Computed values

Crystal	Symmetry	Case	Theory	Remark	Result
(112)-oriented AgPtF6 surface	P-1, no. 2	outermost layer F, subsurface F and 4 F, from the bulk band edges	hybrid DFT (HSE06)	-	ionization energy 8.9 eV
zinc-blende cadmium(II) telluride	-	migration of the Pd interstitial, q = 0	hybrid DFT (HSE06)	this method missed its lab check	activation energy for 3D migration 0.34 eV
parawollastonite (CaSiO3)	P21/c	interstitial O	DD-RSH-CAM	-	(−/2−) level relative to the valence band maximum 5.41 eV; (−/2−) level's depth below the conduction band minimum 3.71 eV
(11-20)-oriented Mn3FeSi4 surface	R3, no. 146	outermost layer half a layer of Si, subsurface Si and FeSi	DFT (r2SCAN)	-	work function Φ 4.8 eV